Calculated properties

Within LDA, the (11-20) surface of KScO2 (space group R-3m) (7.9 Å film) is found to have a surface energy of 1.33 J/m².

Within PET-OMat-S (machine-learned potential), PtCu2(0 0 1) (space group I4/mmm) (slab thickness = 4.9 Å) is found to have a surface energy of 1.63 J/m².

Within MACE-MPA-0 (machine-learned potential), LaCuO3(11-20) (space group R-3c) (slab thickness = 5.5 Å) is found to have a surface energy of 0.66 J/m².

Within PBEsol, Ca4Sb2Se(11-20) (space group P-6m2) (slab thickness = 7.4 Å) is found to have a surface energy of 0.59 J/m².

CrAu4(1 1 0) (space group I4/m) (slab thickness = 4.6 Å) was studied in PW91 (remark: doubtful: it includes the strain energy of another functional's geometry), where its surface energy equals 0.94 J/m².

Within MACE-MPA-0 (machine-learned potential), AuAg3(11-20) (space group R-3m) (slab thickness = 8.6 Å) is found to have a surface energy of 0.85 J/m².

Within PBE, PtPdSi2(1 0 0) (space group Pmn2_1) (slab thickness = 7.1 Å) (remark: doubtful: it includes the strain energy of another functional's geometry) is found to have a surface energy of 1.43 J/m².

Within LDA, the (001) surface of Al2Cu (space group P2/m) (19.6 Å film) (remark: doubtful: it includes the strain energy of another functional's geometry) is found to have a surface energy of 1.19 J/m².

Within LDA, ordered Mg0.2Zn0.8S(11-20) (space group R3m) (slab thickness = 7.6 Å) is found to have a surface energy of 0.64 J/m².

Zr5Te4(1 1 0) (space group I4/m) (slab thickness = 15.2 Å) was studied in PET-OMAD-S (machine-learned potential), where its surface energy equals 0.59 J/m².

Within PBE, Fe4Ni3(1 1 0) (space group C2/m) (slab thickness = 11.8 Å) is found to have a surface energy of 2.11 J/m².

Within PBEsol, Mn2CuSn(1 0 0) (space group Ama2) (slab thickness = 8.6 Å) is found to have a surface energy of 1.45 J/m².

Within PBEsol+D3, cubic aluminium antimonide(1 1 0) (slab thickness = 6.5 Å) is found to have a surface energy of 0.80 J/m².

CuPt-ordered InAs0.5Sb0.5(11-20) (slab thickness = 8.9 Å) was studied in PBE, where its surface energy equals 0.38 J/m².

Within revTPSS, the (001) surface of rutile GeO2 (space group P42/mnm) (7.2 Å film) (remark: doubtful: it includes the strain energy of another functional's geometry) is found to have a surface energy of 2.24 J/m².

Within MACE-MPA-0 (machine-learned potential), L12 PtNi3(1 1 1) (slab thickness = 6.3 Å) is found to have a surface energy of 1.82 J/m².